[r2SCAN+D3(BJ)-ATM] Hf2VTe6 (C2/m): net magnetization = 0.19 μB/atom
[r2SCAN meta-GGA] MnRh5 (Cmmm): net magnetization = 0.33 μB/atom
[OFR2] UWB4 (Cmmm): net magnetization = 0.19 μB/atom
[DFT (PBEsol)] FePd5Sb (P4/mmm), uniaxial strain ∥ [110]: -1.5%: net magnetization = 0.00 μB/atom
[r2SCAN meta-GGA] MnNiV2O7 (C2), under uniaxial strain of -4.5% in the [001] direction, other dimensions fixed (remark: not the ground state): net magnetization = 0.64 μB/atom
[optB88-vdW] Cs2NaMnClF5 (I4mm): net magnetization = 0.40 μB/atom
[PBEsol+SOC] BaMoCl6 (R-3): net magnetization = 0.25 μB/atom
[rev-vdW-DF2+U] anti-ThCr2Si2-type Gd2BiO2: net magnetization = 2.80 μB/atom